Within HSE06 at r2SCAN's lattice, C incorporated on the Al sublattice neighboring F incorporated on the O sublattice in alpha-aluminium oxide (#167) (charge 0, C1 symmetry, local vibrational mode: the highest of 2) (remark: its lab check passed, but had no case like this) is found to have a wave number within the harmonic approximation of 1011 cm⁻¹.
Within r2SCAN+rVV10, the band of the rock of GeH3 bonded to Si (mixed with the motion of the slab's own bonds; 4 modes per cell) at the reacting site after the step Ge2H6(g) → GeH3* + GeH3* (at the two atoms of one dimer (bare Si and bare Si)) on otherwise H-terminated Si(001)-2×1 (cell covering 2.4 square nanometres) (remark: the product may have lower forms) is found to have a harmonic band position averaged over modes with intensities as weights of 471 cm⁻¹ and a harmonic wavenumber ν̃ of the deuterated analogue (D instead of H) of 391 cm⁻¹.
Within rev-vdW-DF2, the band of the Hf-N stretch of NH bonded to Hf and N (mixed with the skeletal bend at NH bonded to Hf and N; one mode per cell) at the reacting site after the step O-HfCl3* + N2H4 → O-HfCl2(NHNH2)* + HCl (earlier: HfCl4 binds at O-H and loses Cl as HCl) on α-cristobalite SiO2(101) with 4.9 single silanols per nm² (1.6 nm² cell) (remark: such values missed their lab check in r2SCAN+rVV10; the product may have lower forms) is found to have a wave number (harmonic) of 540 cm⁻¹.
gaseous SiFCl (name: chlorofluorosilylene) was studied in ωB97X-D3(BJ), where its harmonic frequency 1 of 3 (lowest to highest) equals 270 cm⁻¹, its harmonic frequency 2 of 3 (lowest to highest) equals 535 cm⁻¹ and its harmonic frequency 3 of 3 (lowest to highest) equals 860 cm⁻¹.
Si incorporated on the Hf sublattice neighboring an interstitial Cu atom in monoclinic hafnium dioxide (charge +1, C1 symmetry, local vibrational mode: the only one, mainly a stretch of O-Si) was studied in PBEsol at r2SCAN's lattice (remark: its lab check passed, but had no case like this; the structure may be metastable in r2SCAN; may lie within the host's longitudinal optical band), where its wave number within the harmonic approximation equals 817 cm⁻¹.
Within ωB97X-D3(BJ), gaseous NbOBr (name: bromooxoniobium) is found to have a harmonic frequency 1 of 3 (lowest to highest) of 134 cm⁻¹, a harmonic frequency 2 of 3 (lowest to highest) of 294 cm⁻¹ and a harmonic frequency 3 of 3 (lowest to highest) of 1056 cm⁻¹.
An interstitial H atom neighboring an interstitial H atom in 4H-carborundum (#186) (4H polytype, charge 0, C3v symmetry, local vibrational mode: the highest of 3, mainly a stretch of H-H) was studied in RPBE at r2SCAN's lattice, where its wave number within the harmonic approximation equals 3938 cm⁻¹.
Within HSE06 at r2SCAN's lattice, C incorporated on the Si sublattice neighboring Ti incorporated on the Si sublattice in β-trisilicon tetranitride (#176) (charge -2, C1 symmetry, local vibrational mode: the highest of 2 found about its light atoms, mainly a stretch of N-C) (remark: the ground state's spin is unsure; the defect has a further local mode, which wasn't calculated; further local modes may be missing) is found to have a wave number within the harmonic approximation of 1219 cm⁻¹.